{"formula": "a-HfO2 with an OH site density of 6.7 sites/nm²", "case": "reaction [C4H9S]* + LaCp3 → C5H5* + [C4H9S]La(C5H5)2 (LaCp3 = tris(cyclopentadienyl)lanthanum) at a full inhibitor layer of butanethiol (bound by BuSH + OH* → C4H9S* + H2O; 3.3 per nm²), less one molecule per cell,, 1.19 nm² cell", "xc": "optB88-vdW//r²SCAN+rVV10", "remark": "not checked against measurements; one patch of a glass that a learned potential made", "reaction energy (from the separated reactants to the separated products) [eV]": 2.06}
{"formula": "bare Cu(111)", "case": "reaction HfCl4 → HfCl3* + Cl* at a full inhibitor layer of CF3C2H4SH (bound by CF3C2H4SH → C3H4SF3* + ½ H2; 6.1 per nm²), less one molecule per cell,, 1.48 nm² cell", "xc": "rev-vdW-DF2//r²SCAN+rVV10", "remark": "not checked against measurements; the inhibitors move aside, over an unknown barrier; the reference layer relaxed to a lower form", "reaction energy (from the separated reactants to the adsorbed products) [eV]": 1.22}
{"formula": "Mo(110), with half a layer of O in threefold hollows (2×1)", "case": "reaction [C6H6N]* + MoO2Cl2 → Cl* + [C6H6N]MoO2Cl at a full inhibitor layer of aniline (bound by aniline → C6H6N* + ½ H2; 3.9 per nm²), 1.82 nm² cell", "xc": "r²SCAN+rVV10", "remark": "not checked against measurements", "reaction energy (from the separated reactants to the adsorbed products) [eV]": -0.43, "reaction energy (from the separated reactants to the separated products) [eV]": 0.21}
{"formula": "bare W(110)", "case": "reaction HfCl4 → HfCl3* + Cl* at a full inhibitor layer of acetone (bound by acetone → C3H5O* + ½ H2; 4.7 per nm²), 1.48 nm² cell", "xc": "rev-vdW-DF2//r²SCAN+rVV10", "remark": "not checked against measurements", "reaction energy (from the separated reactants to the adsorbed products) [eV]": -0.16}